Computed values

With r²SCAN, we obtain for In3MgBa (#119) (at 2 GPa) a density of states within about 0.2 eV of the Fermi energy of 0.297 states/eV per atom. Calculations on CuCoTi (#129) with vdW-DF-cx yield a density of states within about 0.2 eV of the Fermi energy of 0.817 states/eV per atom, a spin polarization around the Fermi energy of -31.59 % and a largest atomic spin magnetic moment of 0.491 μB. With HISS, we obtain for Cu3Ni2Co2 (#44) a density of states within about 0.2 eV of the Fermi energy of 0.284 states/eV per atom, a spin polarization around the Fermi energy of -25.34 % and a largest atomic spin magnetic moment of 2.292 μB. With r²SCAN, we obtain for Ga2AgAu (#63) a density of states within about 0.2 eV of the Fermi energy of 0.292 states/eV per atom. Calculations on Al3CuNiPtZr3 (#174) with HISS yield a density of states within about 0.2 eV of the Fermi energy of 0.355 states/eV per atom. With WC, we obtain for Zn2Pu (#227) a density of states within about 0.2 eV of the Fermi energy of 1.714 states/eV per atom, a spin polarization around the Fermi energy of 68.75 % and a largest atomic spin magnetic moment of 4.946 μB. With r²SCAN, we obtain for MoTi2Ge6 (#21) a density of states within about 0.2 eV of the Fermi energy of 0.311 states/eV per atom, a shear modulus (VRH average) of 111.5 GPa, a Hill-averaged Young's modulus of 264.9 GPa, a Hill-averaged Poisson ratio of 0.188, a longitudinal sound velocity vl (polycrystalline) of 6.227 km s⁻¹ and a polycrystalline shear wave velocity of 3.860 km s⁻¹. Calculations on AuPTe (#8) with r²SCAN (remark: doubtful: it relaxed to a cell whose proportions differ from the given one's by over 8%) yield a density of states within about 0.2 eV of the Fermi energy of 0.234 states/eV per atom and a ⟨vF⟩ of 6.452 10⁵ m/s. With GGA-PBEsol, we obtain for Sn3Sc3Si2 (#189) (+5.4% shear strain between [1-100] and [11-20]) a density of states within about 0.2 eV of the Fermi energy of 0.484 states/eV per atom, an energy relative to the unstrained structure of 0.551 meV per atom and a shear stress component of 0.723 GPa. With OFR2, we obtain for Ni2CuAl (P2/m) a density of states within about 0.2 eV of the Fermi energy of 0.699 states/eV per atom. Calculations on Y3O2 (#166) (on the lattice of Y3N2) with r²SCAN (remark: doubtful: the average over energy may be far from the value at the Fermi level itself, and can even change the other way) yield a density of states within about 0.2 eV of the Fermi energy of 0.704 states/eV per atom. Calculations on Pt3CuRh (#107) with BEEF-vdW yield a density of states within about 0.2 eV of the Fermi energy of 0.827 states/eV per atom. With r²SCAN, we obtain for PtCoO2 (R-3m) (+2.25% shear strain between [1-100] and [0001]) a density of states within about 0.2 eV of the Fermi energy of 0.119 states/eV per atom, an energy relative to the unstrained structure of 1.390 meV per atom and a shear stress component of 1.938 GPa. With GGA-PBEsol, we obtain for Ru3Ni3Ge2Si2 (Cm) (+1% biaxial strain in the (010) plane, other dimensions held) a density of states within about 0.2 eV of the Fermi energy of 0.711 states/eV per atom, an energy relative to the unstrained structure of 3.191 meV per atom and a mean in-plane stress (negative in compression) of 3.641 GPa. With GGA-PBEsol, we obtain for Ag4Zn3 (I4/mmm) a density of states within about 0.2 eV of the Fermi energy of 0.239 states/eV per atom. With MS1, we obtain for AgPt (#166) (+1% biaxial strain in the (0001) plane, other dimensions held) a density of states within about 0.2 eV of the Fermi energy of 0.758 states/eV per atom, a ⟨vF⟩ of 4.809 10⁵ m/s, an energy relative to the unstrained structure of 4.829 meV per atom and a mean in-plane stress (negative in compression) of 4.329 GPa.